## RhYGe [Pnma], (110) slab, 7.2 Å thick layer
GGA-PBEsol results
E_vac − E_F: 3.69 eV

## SrPd4Si4, (100) film, about 8 Å thick (on the ordered crystal's own axes), with Pt for the outermost Pd
r²SCAN results
E_vac − E_F: 4.40 eV

## Zr2Sn [I4/mcm], (101) surface, 10.9 Å film
r²SCAN results
E_vac − E_F: 3.60 eV

## AlGa3La [I4mm], (100) slab, 6.7 Å thick layer
r²SCAN results
E_vac − E_F: 4.03 eV

## AlGaPtSc [Cmc2_1], (110) slab, 11.5 Å thick layer
HSE results
E_vac − E_F: 3.38 eV

## NiCoGe, thin (10-10)-oriented layer, around 11 Å in thickness, indices relative to the ordered structure's axes, outermost Co exchanged for Pt
r²SCAN results
remark: doubtful
E_vac − E_F: 5.14 eV

## AlPd2Sr [P6_3/mmc], (10-10) slab, 7.5 Å thick layer
r²SCAN results
E_vac − E_F: 3.17 eV

## PdAl3 [Pnma], (100) surface, 13.4 Å film
HSE results
E_vac − E_F: 4.05 eV

## InCu [I4/m], (100) slab, 4.7 Å thick layer
HISS results
E_vac − E_F: 4.26 eV

## Au6PdMg [Fmmm], (110) slab, 4.7 Å thick layer
GGA-PBEsol results
E_vac − E_F: 5.17 eV

## Ir2Sc3Mg, thin (110)-oriented layer, around 9 Å in thickness, indices relative to the ordered structure's axes, outermost Ir exchanged for Rh
r²SCAN results
E_vac − E_F: 3.74 eV

## Al2Sc2La [P4/mbm], (100) slab, 8.5 Å thick layer
HISS+SOC results
E_vac − E_F: 4.04 eV